DFT results

With r2SCAN+rVV10, we obtain for SOCl₂ on clean Rh(111) (undissociated, 1.01 molecules/nm²) (remark: at best metastable, as a reacted form is lower in r2SCAN+rVV10) a length of the shortest adsorbate-to-surface O-Rh bond of 2.23 Å, a length of the shortest adsorbate-to-surface S-Rh bond of 2.11 Å, a largest-magnitude change in S-Cl bond length on adsorption (signed) of 0.063 Å and a largest-magnitude change in S-O bond length on adsorption (signed) of 0.055 Å.